Task: estimate the SevenNet-l3i5 (machine-learned potential) result for MgHfIrRh in F4̄3m, no. 216.
Answer: lowest optical phonon at the zone centre (negative if imaginary) 100.7 cm⁻¹